| Crystal | Space group | Case | Method | Remark | Formation enthalpy [eV/atom] |
|---|---|---|---|---|---|
| K₂SeBr₃Cl₃ | R3m, no. 160 | 1/1 superlattice | r²SCAN | - | -1.20 |
| Ni₂PAs | P-6m2, no. 187 | - | PET-OMat-S (machine-learned potential) | - | -0.33 |
| TiHfCN | C2/m, no. 12 | 1/1 superlattice | LDA | doubtful: it includes the strain energy of another functional's geometry | -1.57 |
| PtSeTe | P3m1 | - | LDA | doubtful: it includes the strain energy of another functional's geometry | -0.41 |